Simulation summary

At the r²SCAN+SOC level, AgAu4Sb in Cmmm shows a calculated energy gap of 0.00 eV.
According to hybrid DFT (HSE06), Sn3Mg4S7 in Imm2 (at 2 GPa) has a calculated energy gap of 0.52 eV.
At the HSE12 level, Bi3La6PSe2 in C2/m shows a calculated energy gap of 0.00 eV.
At the DD-PBE0 level, C11H15CuCl2N2O2 in P1 (at 2 GPa) shows a calculated energy gap of 2.29 eV.
At the DFT (PBEsol) level, MoCoAs2 in P6_3/mmc shows a calculated energy gap of 0.00 eV.
According to hybrid DFT (HSE06), thoreaulite (SnTa2O6) (-2% [010] uniaxial strain) has a calculated energy gap of 3.08 eV.
At the DFT (PBEsol) level, NiVSi3 in Cmmm shows a calculated energy gap of 0.00 eV.
At the DFT (PBEsol) level, K3TaSe3Te in Cmc21 shows a calculated energy gap of 1.70 eV.
At the hybrid DFT (HSE06) level, Li5NI2 in Immm shows a calculated energy gap of 3.54 eV.
At the DFT (PBEsol) level, C6H18I2N2Pd in C2/m shows a calculated energy gap of 1.54 eV.
At the r²SCANh level, Fe2SrO6 in P6_3/mcm (remark: not the ground state) shows a calculated energy gap of 1.87 eV.
At the r²SCAN0 level, SnVZrS6 in P3m1 shows a calculated energy gap of 1.37 eV.
At the vdW-DF2 level, CdCu2GeS2Te2 in Ama2 (under biaxial strain of +2.4% in the (100) plane, other dimensions fixed) shows a calculated energy gap of 0.00 eV.
At the DD-PBE0 level, CBrN in I4mm (at 2 GPa) shows a calculated energy gap of 7.59 eV.
According to HSE03, Pd2Au2Al in I4/mmm has a calculated energy gap of 0.00 eV.
According to PBEsol+DMFT, TaTiMoPd in P4mm (+4.5% shear strain between [100] and [001]) has a calculated energy gap of 0.00 eV.